Calculated properties

1. Rh4CuZn3 (space group #139), V_Cu (q = 0), supercell of 32 atoms: BEEF-vdW N(E) within ~0.4 eV of EF 1.148 states/eV per atom
2. Nb8CuRh7 (space group #12), far configuration: DFT-HSE06 N(E) within ~0.4 eV of EF 0.683 states/eV per atom
3. LaAuSi (space group Cmcm): r2SCAN+D3(BJ)+SOC N(E) within ~0.4 eV of EF 0.478 states/eV per atom
4. Ca2Au2AsSb (space group #156): OFR2 N(E) within ~0.4 eV of EF 0.093 states/eV per atom